Co2ZrSi2 in I4/mmm, (100) surface, 7.4 Å film
functional: PBE
electron work function: 4.26 eV